DFT results

With DFT-PBE, we obtain for the (001) tetragonal CsIrSi surface in P4/nmm, no. 129 a specific surface energy of 0.0 J m⁻². Calculations on MoS₂ monolayer with 2 S removed and 2 C and 2 H added (configuration 298352) with PBEsol yield an E − E_start of -0.12 eV. With r²SCAN+rVV10, we obtain for monoclinic BaP₃ in C2/m, no. 12 a theoretical bandgap of 0.1 eV. Calculations on SrUO4 in R-3m with DFT-PBEsol yield a crystallographic density Dx of 8.02 g/cm^3.